According to HISS, an oxygen vacancy near the a-Al<sub>2</sub>O<sub>3</sub>/β-Ga<sub>2</sub>O<sub>3</sub>(-201) interface (z = 1.4 Å into amorphous Al<sub>2</sub>O<sub>3</sub>, with z = 0 at interface 1) (remark: one site in one model; a metastable level in HSE06; a lower structure may be missing; the same calculation in HSE06 missed its lab check) has a (+2/+1) charge-state transition level above the valence-band edge of β-Ga<sub>2</sub>O<sub>3</sub> of 4.93 eV.
According to HISS, an O vacancy with 2 N in place of 2 O beside it near the interface of amorphous SiO2 on β-Ga2O3(-201) (1.0 Å into the β-Ga2O3 from interface 1) (remark: one site in one model; a metastable level in HSE06; the same calculation in HSE06 missed its lab check) has a (-1/-2) charge-state transition level above the valence-band edge of β-Ga<sub>2</sub>O<sub>3</sub> of 4.80 eV.